Calculated properties

(102)-oriented orthorhombic Ca2Zn5Si surface (space group Amm2)
functional: r²SCAN
surface energy: 1.03 J/m2

(111)-oriented cubic Ti6Pd7Al16 surface (space group Fm-3m)
functional: r²SCAN+rVV10
surface energy: 1.78 J/m2

(100)-oriented monoclinic MgGa2O4 surface (space group P2_1/c)
functional: r²SCAN
surface energy: 0.70 J/m2

(0001)-oriented hexagonal GeSb4Te7 surface (space group P-3m1)
functional: r²SCAN+rVV10
surface energy: 0.16 J/m2

AgAlSeS (space group Cc), (20-1) surface
functional: r²SCAN
surface energy: 0.49 J/m2

(221)-oriented orthorhombic GdFeNi4 surface (space group Cmmm)
functional: r²SCAN
surface energy: 2.08 J/m2

Sn2Sb2Te5 (space group P-3m1), (0001) surface
functional: r²SCAN+rVV10
surface energy: 0.16 J/m2

HfZr4O (space group C2/c), (100) surface
functional: r²SCAN
surface energy: 1.90 J/m2